{"formula": "second transition state in the aqueous cleavage of the Si-Si bond of SiH(OH)2-SiH3 (a cluster model of silicon) by OH⁻", "case": "3 further explicit waters, etchant at 1 mol/L, associative path; at this point: Si-Si breaks", "xc": "ωB97M-V/SMD//B3LYP-D4", "Si-Si WBO (bond to leaving group)": 0.58, "IAO partial charge of the central Si [e]": 1.43, "leaving Si atom charge (IAO) [e]": -0.04}
{"formula": "Ru substituting for Al at the Σ5 (310)[001] symmetric tilt grain boundary in CsCl-type RuAl", "case": "1.18 solute atoms per nm²", "xc": "PBEsol", "remark": "not checked against measurements", "segregation energy from the same sort of site in bulk RuAl (negative if bound) at the most stable site [eV]": -0.72}
{"formula": "barium interstitial in hydrogenated SiCN glass, 39 at.% hydrogen", "case": "charge state q = 0, lowest-energy site per supercell, averaged over supercells", "xc": "r2SCAN", "remark": "this method missed its lab check; the glass is a bond-switching model", "distance from Ba to its nearest neighbor [Å]": 2.53}
{"formula": "second transition state for Si–O bond breaking in SiO2 etching by liquid water (cluster model SiF3-OSi(OH)3)", "case": "3 further explicit waters, in pure water, associative path; at this point: H transfer", "xc": "ωB97M-V/SMD//B3LYP-D4", "Wiberg index of the scissile Si–O bond to the leaving group": 0.68, "IAO partial charge of the central Si [e]": 2.03, "leaving O atom charge (IAO) [e]": -1.03}
{"formula": "coincidence interface of C54 TiSi2(001) with two sheets of graphene", "case": "matched at 1:4 surface cells, rotated by 0.1°, graphene strained by -2.8% and -3.4%, with a the shortest axis and c the longest", "xc": "r2SCAN", "remark": "not checked against measurements; an idealized interface; the partner is strained, as a thick film wouldn't be; a lower structure may exist", "work of separation for cleavage within the TiSi2, with its interfacial layer left attached [J/m2]": 3.36}
{"formula": "SnO2 etching in water (cluster Sn(OH)3-OSn(OH)3, Sn-O bond broken by 2 HF)", "case": "3 extra explicit H2O, [preassociated etchant] = 1 M, via initial coordination of the entering group to the metal", "xc": "LC-ωPBE-D3(BJ)/SMD//B3LYP-D4", "remark": "this method missed its lab check; includes the metal's uptake of water; the metal may hold too few waters; forms with a further bridge, which can be much lower, were left out", "Gibbs energy change ΔG for forming the prereaction complex from the separated reactants at 25 °C [kJ mol⁻¹]": -76.6, "first transition-state free energy with respect to infinitely separated reactants (tin–fluorine bond formation and hydrogen transfer, 25 °C) [kJ mol⁻¹]": -67.5, "G_rel of the 1st intermediate (intact bond, new metal-bound group other than H2O, T = 25 °C, referenced to separated reactants) [kJ mol⁻¹]": -131.0, "G(TS2) − G(separated reactants) for the Sn–F bond-forming and H-transfer step at 25 °C [kJ mol⁻¹]": -86.9, "free energy of intermediate 2, with the bond unbroken and a new non-aqua ligand on the metal centre, relative to the isolated reactants at 25 °C [kJ mol⁻¹]": -155.9, "ΔG(TS3, Sn–O cleavage) vs. separated reactants at 25 °C [kJ mol⁻¹]": -86.8}
{"formula": "oxygen vacancy (V_O) close to the interface between amorphous HfO2 and amorphous Al2O3", "case": "distance to interface 2 = 1.9 Å, in a-Al2O3, neighbors 3 × Al, 1 × Hf, EF − E_VBM(a-HfO2) = 0, μ from the O2 molecule", "xc": "HISS", "remark": "one site in one model; a nearby site is lower; a lower state of another sort isn't counted; not converged with the cell's size; a lower structure may be missing; not checked against measurements", "ΔHf (q = +2) [eV]": -2.24}
{"formula": "diamond(111), with one H on each top C atom", "case": "band of the symmetric C-H stretch of CH3 bonded to Si (3 modes per cell) at the reacting site after the step C-H* + SiMe3(NMe2) → C-SiMe3* + HNMe2, 0.9 nm² cell", "xc": "rev-vdW-DF2", "remark": "the product may have lower forms", "average interatomic distance in the bonds that stretch [Å]": 1.104}
{"formula": "gas-phase reaction Mo(NEt2)6 → Mo(NEt2)5 + NEt2", "xc": "a collision-limit estimate on r2SCAN-D4//PBE0-D3(BJ)", "remark": "not checked against measurements; a species has a lower, rearranged form", "maximum possible log10 k∞ at 200 °C, k∞ in s⁻¹": 9.2, "maximum possible log10 k∞ at 300 °C, k∞ in s⁻¹": 11.5, "maximum possible log10 k∞ at 400 °C, k∞ in s⁻¹": 13.0}
{"formula": "wurtzite GaN", "sg": "P63mc", "case": "Fe on Ga's site next to a vacancy of N, charge 0, spin 2, about Cs symmetry, nucleus: Ga with 3 N at 1.94 to 1.96 Å, 3.05 Å from the atom with the most spin, mean of 2 alike", "xc": "DD-PBE0 on HSE06 geometries", "remark": "the isotropic part lacks core polarization", "Fermi contact term for ⁶⁹Ga [MHz]": -5.17, "⁶⁹Ga anisotropic hyperfine parameter b (A∥ = a + 2b) [MHz]": -0.28}
{"formula": "the gas-phase reaction YHCl2 → YCl2 + H", "xc": "CCSD(T)//PBE0-D3(BJ)", "remark": "not checked against measurements", "bond dissociation enthalpy at 298 K [kJ mol⁻¹]": 298.0}
{"formula": "a-In–Ga–Zn–O with cation ratio In:Ga:Zn = 1:3:2", "case": "O atom (neighbours Ga at 1.79 Å (which has 4 O), Ga at 1.83 Å (3 O), Zn at 2.46 Å (5 O); 3.4 Å from the defect) at an O vacancy (charge +1; the missing O was bonded to 2 Ga and 1 Zn; nearest metals Ga at 1.8 Å, Ga at 1.9 Å, Zn at 2.7 Å, Ga at 3.5 Å and Zn at 3.6 Å)", "xc": "r2SCAN", "remark": "a learned potential made the glass; this form is never the stable one in HSE06", "s-orbital spin population in the atom's PAW sphere [electrons]": 0.002, "spin-up minus spin-down p occupancy of the atom's PAW sphere [electrons]": 0.061}
{"formula": "polar orthorhombic (space group No. 29) ZrO2 with Ca on 3.12% of cation sites, compensating V_O on 1.56% and uncompensated V_O on 1.56% of O sites", "case": "zero stress, single Zr31CaO62 SQS, single domain, axis 1 ∥ long axis, axis 3 ∥ P (fluorite reference)", "xc": "LDA", "remark": "not checked against measurements", "stiffness matrix element C44 [GPa]": 79, "stiffness matrix element C55 [GPa]": 82, "stiffness matrix element C66 [GPa]": 113}
{"formula": "OH-covered a-SiO2 with 4.1 OH nm⁻²", "case": "reaction O-H* + O-WF5* → (O)2WF4* + HF (later ligand exchange; following O-H* + WF6 → O-WF5* + HF; the grafted W is bonded to one O of the surface), 1.45 nm² surface cell", "xc": "HSE06-D3(BJ)//r2SCAN+rVV10", "remark": "not checked against measurements; one patch of a glass that a learned potential made", "reaction energy to the separated products [eV]": 0.78, "ΔE_rxn (separated products, best site found) [eV]": 0.75, "ΔE_rxn (adsorbed products, before desorption) [eV]": 0.45, "ΔE_des of the gaseous product [eV]": 0.33}
{"formula": "In2O3 with an amorphous structure", "case": "O atom (bonded to 4 In at 2.10 to 2.22 Å), undefected host, quenched structure no. 2", "xc": "HSE06 on r2SCAN geometries", "remark": "such values missed their lab check; a learned potential made the glass", "¹⁷O quadrupole coupling constant (C_Q) [MHz]": -1.02}
{"formula": "amorphous Si3N4 with 4.3 NH2 and 4.3 NH per nm²", "case": "reaction [C2F3O2]* + HfCl4 → Cl* + [C2F3O2]HfCl3 at a full inhibitor layer of CF3COOH (bound by CF3COOH + NH2* → C2O2F3* + NH3; 3.4 per nm²), less one molecule per cell,, 1.16 nm² cell", "xc": "ωB97M-V//r2SCAN+rVV10", "remark": "not checked against measurements; its edge-sharing tetrahedra may be unusually reactive; one patch of a glass that a learned potential made; the slab has a lower form", "apparent barrier (transition state vs. separated reactants) [eV]": 0.84, "activation energy Ea referenced to the adsorbed state [eV]": 2.01, "ΔE_rxn (separated reactants → adsorbed products) [eV]": 0.07, "ΔE, separated reactants → separated products [eV]": 0.40}
{"formula": "InGaZnO4 with an amorphous structure", "case": "Zn atom (bonded to 4 O; 3.44 Å from the defect) at an O vacancy (charge +2; the missing O was bonded to 2 Ga and 1 Zn; nearest metals Ga at 2.1 Å, Zn at 2.2 Å, Ga at 2.6 Å, Zn at 3.0 Å and In at 3.2 Å)", "xc": "HSE06 on r2SCAN geometries", "remark": "such values missed their lab check; a learned potential made the glass; the sign means little, as η is near 1", "⁶⁷Zn NQCC (C_Q) [MHz]": 16.8}
{"formula": "atomic O adsorbed on 4H-SiC(0001), with one H on each top Si atom", "case": "adsorbate loading of 1.02 per nm²", "xc": "r2SCAN+rVV10", "remark": "not checked against measurements; at best metastable, as a reacted form is lower in r2SCAN+rVV10; a bond of the surface opens", "adsorption energy (negative if bound) [eV]": -3.29, "binding energy relative to ½ O2 (negative = more stable than ½ O2) [eV]": -0.46}
{"formula": "bare W(110)", "case": "H2 adsorbed on a full inhibitor layer of methanesulfonic acid (bound by MeSO3H → CH3SO3* + ½ H2; 6.1 per nm²), 1.48 nm² cell", "xc": "rev-vdW-DF2//r2SCAN+rVV10", "remark": "r2SCAN+rVV10 missed its lab check on layers' densities and losses", "adsorption energy for molecular (undissociated) adsorption, negative if favorable [eV]": -0.08}
{"formula": "a regular Ga atom (as a self-trapping site) near the interface of amorphous SiO2 on amorphous InGaZnO4 (model 2)", "case": "6.1 Å into the amorphous InGaZnO4 from interface 2, at a site bonded to 4 O", "xc": "r2SCAN", "remark": "one site in one model; shallow levels aren't counted", "charge state stable throughout the band gap of amorphous InGaZnO4 [e]": 0.00}
{"formula": "Cl on O's site in amorphous In-Ga-Zn oxide (In:Ga:Zn = 2:2:1)", "case": "at an O site originally bonded to Ga at 1.83 Å, Ga at 1.87 Å, In at 2.19 Å, Fermi level at the conduction band minimum, against ½Cl2 and ½O2", "xc": "HSE06 (relaxed in HSE06)", "remark": "a learned potential made the glass; not checked against measurements; one site in one model", "charged-state formation energy (q = +1) [eV]": 3.09, "charged-state formation energy (q = -1) [eV]": 3.54}
{"formula": "reaction Ni(CH2CHCH2)(Cp)* → Ni(cyclo[CCHCHCHCH])(CH2CHCH2)* + H* on Si-terminated NiSi2(111) precovered with 5.2 I per nm²", "case": "surface cell area 1.15 nm²", "xc": "rev-vdW-DF2", "remark": "this method missed its lab check on clean surfaces' barriers; the surface itself rearranges; DFT didn't follow the whole path", "transition-state energy relative to the adsorbed reactant [eV]": 2.10, "ETS − E(gas-phase reactant) [eV]": 1.08}
{"formula": "vapor-phase conversion of IrF6 to Ir((CH3)3CNH)F5 by protonolysis with (CH3)3CNH2 (byproduct HF)", "xc": "transition-state theory with Eckart tunneling on PBE0-D3(BJ)//ωB97X-D3(BJ)", "remark": "the same calculation in ωB97M-V missed its lab check on rates; needs a change of spin, so may be far slower; strong spin-orbit coupling is left out", "log₁₀ of the high-pressure limiting rate coefficient in cm³ molecule⁻¹ s⁻¹ for the quartet channel at 100 °C": -21.2, "log₁₀ of the high-pressure limiting rate coefficient in cm³ molecule⁻¹ s⁻¹ for the quartet channel at 200 °C": -19.5, "log₁₀ of the high-pressure limiting rate coefficient in cm³ molecule⁻¹ s⁻¹ for the quartet channel at 300 °C": -18.3, "log₁₀ of the high-pressure limiting rate coefficient in cm³ molecule⁻¹ s⁻¹ for the quartet channel at 400 °C": -17.5}
{"formula": "the aqueous cleavage of the Si-Br bond of SiH3-Br by water (helped by HF)", "case": "3 further explicit waters, etchant at 1 mol/L, associative path", "xc": "PBE0-D3(BJ)/SMD//B3LYP-D4", "remark": "this method missed its lab check; rough, as its top isn't a saddle", "overall free-energy barrier ΔG‡ (25 °C, largest climb from the reactants or any earlier minimum, even an off-pathway one) [kJ mol⁻¹]": 34.3, "log₁₀(k_TST/s⁻¹) per bond (25 °C, [etchant] = 1 M)": 6.8}
{"formula": "gas-phase dissociative electron attachment e⁻ + SiCpCl → SiCl + Cp⁻", "xc": "r2SCAN-D4//ωB97X-D3(BJ)", "remark": "not checked against measurements", "minimum energy thermochemically required for the reaction at 0 K [eV]": 1.38}
{"formula": "the Σ29 (520)[001] symmetric tilt grain boundary in fcc Ir", "xc": "PBEsol + Landauer transport", "remark": "the same calculation in r2SCAN missed its lab check", "specific resistance (resistance × area) [fΩ m²]": 0.706, "electron reflection coefficient R (mean) [%]": 59.3, "Landauer conductance divided by cross-sectional area [×10¹⁵ S/m²]": 0.8397}
{"formula": "bare wurtzite ZnO(10-10)", "case": "ordered monolayer of the thiol C8H18S (R-SH → RS* + H*, R = octyl, H* on a surface anion), surface density 3.98 molecules per nm², 2 in each cell", "xc": "rev-vdW-DF2", "remark": "not checked against measurements", "ΔE_rxn per molecule (vs uncoated surface + gas, negative if favourable) [eV]": -2.42, "energy change per unit area on reaction of the gas with the uncoated surface (negative if energy is released) [eV/nm²]": -9.6}
{"formula": "isolated system of one neutral helium atom and one neutral rhenium atom", "case": "spin treatment: unrestricted, state: lowest found", "xc": "scalar-relativistic PBE0", "remark": "unlike r2SCAN's", "number of spin-up minus spin-down electrons with the atoms 1.5 Å apart": 3}
{"formula": "N2 adsorbed at the Ni-terminated (100) face of δ-Ni2Si, with axes b < a < c", "xc": "rev-vdW-DF2", "remark": "this method missed its lab check on binding energies", "G_ads (harmonic), 10 Pa, 200 °C [eV]": 0.17, "G_ads (harmonic), 10 Pa, 300 °C [eV]": 0.39, "G_ads (harmonic), 10 Pa, 400 °C [eV]": 0.60}
{"formula": "isolated system of one neutral hydrogen atom and one neutral arsenic atom", "case": "lowest-lying state found, central collision (b = 0), energy in the centre-of-mass frame", "xc": "scalar-relativistic CCSD(T)", "remark": "not checked against measurements", "minimum internuclear distance at a collision energy of 1000 eV [Å]": 0.1667, "minimum internuclear distance at a collision energy of 3000 eV [Å]": 0.0858}
{"formula": "amorphous oxide of In and Zn in the atomic ratio 1:5", "case": "In atom (neighbours O at 2.08, 2.12, 2.15, 2.17, 2.33 and 2.46 Å; nearest metal Zn at 2.97 Å; 5.21 Å from the defect) at an O vacancy (charge +1; the missing O was bonded to 4 Zn; nearest metals Zn at 1.8 Å, Zn at 1.9 Å, Zn at 2.0 Å, Zn at 2.5 Å and Zn at 3.2 Å)", "xc": "HSE06 on r2SCAN geometries", "remark": "a learned potential made the glass; this form is never the stable one in HSE06", "s-orbital spin population in the atom's PAW sphere [electrons]": 0.001, "spin-up minus spin-down p occupancy of the atom's PAW sphere [electrons]": 0.001, "atomic d spin population ρd within the PAW radius [electrons]": 0.001}
{"formula": "a-In–Ga–Zn–O with cation ratio In:Ga:Zn = 5:1:3", "case": "In atom (neighbours O at 2.04, 2.06, 2.13, 2.15 and 2.27 Å; nearest metal In at 3.17 Å; 2.32 Å from the defect) at interstitial H (charge +1; as a hydroxyl; nearest metals In at 2.3 Å, In at 2.5 Å, In at 2.6 Å, Ga at 2.6 Å and In at 3.2 Å)", "xc": "HSE06 ΔSCF on r2SCAN geometries", "remark": "not checked against measurements; a learned potential made the glass; without the cell's charged background, about 0.2 eV higher per unit of positive charge", "XPS chemical shift ΔEb of the In 3d level relative to its mean in the defect-free film [eV]": 0.36}